Q: What does r2SCAN give for rhombohedral Mo2N (dimolybdenum nitride) in R-3m?
A: The worst-axis resistivity scaling figure of merit ρ_0 × λ is 13.2 ×10⁻¹⁶ Ω m².

Task: estimate the r2SCAN result for monoclinic Sr2Tc2Si2C in C2/m.
Answer: average Bader charge of Sr 1.40 e, average Bader charge of Tc -0.30 e, average Bader charge of Si -0.49 e and average Bader charge of C -1.21 e

Task: estimate the HSE06 result for tetragonal LiAlO2 (lithium aluminium oxide) in I41/amd.
Answer: theoretical VBM–CBM gap 8.10 eV

Task: estimate the r2SCAN+U result for tetragonal CrZrTaO6 in P42nm.
Answer: theoretical lowest direct bandgap 2.82 eV and theoretical electronic band gap E_g with SOC included 2.66 eV

Task: estimate the r2SCAN+rVV10 result for triclinic C16H13N3 in P-1.
Answer: hole effective mass at 18° from the normal to the ab plane 14 mₑ and hole effective mass at 12° from [1−10] 31 mₑ

Q: What does r2SCAN+rVV10 give for monoclinic Nb3I7Br in Cm?
A: The mean atomic volume is 31.6 Å3/atom.

Task: estimate the r2SCAN result for trigonal K3LiHg2F9 in P-3m1.
Answer: K 3p electron count per atom (filled states) 6.0, mean energy of the filled potassium 3p states measured from the Fermi level -11.40 eV, Hg 5d electron count per atom (filled states) 9.7, mean energy of the filled mercury 5d states measured from the Fermi level -4.87 eV, F 2p electron count per atom (filled states) 5.7 and mean energy of the filled fluorine 2p states measured from the Fermi level -2.62 eV

Task: estimate the r2SCAN+U result for monoclinic FeP4O12 in P21.
Answer: spacing between the uppermost valence band and the next one of like spin 0.00 eV